DFT results

| Formula | Symmetry | System | Method | Remark | Result | expt. |
|---|---|---|---|---|---|---|
| Ir(111) with 25% of its top-layer atoms replaced by Au | - | - | RPBE | the added element's arrangement is assumed | E_vac − EF 5.28 eV | - |
| WAl5 | P6322 | (10-12)-oriented surface, outer planes as cut: Al2/AlW/Al2/Al2 at depths of 0.0/0.5/1.0/1.5 Å | r²SCAN+rVV10//rev-vdW-DF2 | not checked against measurements | E_vac − EF 4.49 eV | - |
| Rh | Fm-3m | (221)-oriented surface, vicinal to (111), no surface reconstruction | PBEsol | not checked against measurements | E_vac − EF 4.94 eV | Rh (fcc, Fm-3m): work function 4.75 eV (polycrystal) |
| TiSi | Pnma | (011)-oriented surface, outer planes as cut: Ti2/Ti2/Si2/Si2 at depths of 0.0/0.7/1.5/2.1 Å, axes: 6.5 × 3.6 × 5.0 Å | r²SCAN+rVV10//rev-vdW-DF2 | not checked against measurements | E_vac − EF 3.59 eV | - |
| RuSi | Pm-3m | (100) surface, 17.5 Å slab, relaxed in the 1×1 cell, cut between atomic planes 1.46 Å apart, with Ru outermost on one side and Si on the other | r2SCAN | r2SCAN probably overstates the clean faces' magnetism | E_vac − EF (on the side cut with Ru outermost) 4.23 eV; E_vac − EF (on the side cut with Si outermost) 5.31 eV | - |
| MoSi2 | - | (2 1 -3) surface, C11b structure, unreconstructed, vicinal to (110) | RPBE on rescaled PBEsol geometries | not checked against measurements | E_vac − EF 4.05 eV | - |
| CuAl | C2/m | (100)-oriented surface, outer planes as cut: Cu/Al/Al/Cu at depths of 0.0/0.1/0.5/1.3 Å, axes: 12.1 × 4.1 × 6.9 Å | r²SCAN+rVV10//rev-vdW-DF2 | not checked against measurements | E_vac − EF 4.08 eV | - |
| HfSi | Pnma | (100)-oriented surface, outer planes as cut: Hf/Si/Si/Hf at depths of 0.0/0.9/1.5/2.4 Å, axes: 6.9 × 3.8 × 5.2 Å | RPBE//rev-vdW-DF2 | not checked against measurements | E_vac − EF 2.74 eV | - |